According to r2SCAN+U, monoclinic Mg2 Ni1 O3 [C2/m] has an average vibrational frequency of the magnesium atoms of 349 cm-1, an average vibrational frequency of the nickel atoms of 230 cm-1 and an average vibrational frequency of the oxygen atoms of 444 cm-1.
According to r2SCAN, Ba2LaTaO6 [R-3] has an average vibrational frequency of the barium atoms of 91 cm-1, an average vibrational frequency of the lanthanum atoms of 147 cm-1, an average vibrational frequency of the tantalum atoms of 173 cm-1 and an average vibrational frequency of the oxygen atoms of 348 cm-1.
According to r2SCAN+rVV10, monoclinic Al2 Br7 K1 [P2₁/c] has an average vibrational frequency of the potassium atoms of 88 cm-1, an average vibrational frequency of the aluminum atoms of 339 cm-1 and an average vibrational frequency of the bromine atoms of 99 cm-1.
According to r2SCAN+U, monoclinic Lu1 Mo1 O4 [C2/c] has an average vibrational frequency of the lutetium atoms of 129 cm-1, an average vibrational frequency of the molybdenum atoms of 256 cm-1 and an average vibrational frequency of the oxygen atoms of 448 cm-1.
According to r2SCAN+U+rVV10, cubic Br6 Cs2 Mo1 Na1 [Fm-3m] has an average vibrational frequency of the cesium atoms of 48 cm-1, an average vibrational frequency of the sodium atoms of 160 cm-1, an average vibrational frequency of the molybdenum atoms of 176 cm-1 and an average vibrational frequency of the bromine atoms of 94 cm-1.
According to r2SCAN, trigonal Au1 La1 Mg1 P2 [P3m1] has an average vibrational frequency of the lanthanum atoms of 113 cm-1, an average vibrational frequency of the magnesium atoms of 231 cm-1, an average vibrational frequency of the gold atoms of 54 cm-1 and an average vibrational frequency of the phosphorus atoms of 246 cm-1.
According to r2SCAN+rVV10, rhombohedral Bi1 In1 S2 [R-3m] has an average vibrational frequency of the bismuth atoms of 68 cm-1, an average vibrational frequency of the indium atoms of 61 cm-1 and an average vibrational frequency of the sulfur atoms of 164 cm-1.
According to r2SCAN, hexagonal As1 Au1 Ca1 [P6₃/mmc] has an average phonon frequency ⟨ω⟩ of 122 cm-1, an equivalent Debye temperature for the first phonon frequency moment of 233 K, a maximum phonon gap of 25 cm-1, a ZPE of 22.6 meV atom⁻¹ and a gravimetric heat capacity at constant volume (298 K) of 0.232 kJ/(kg K).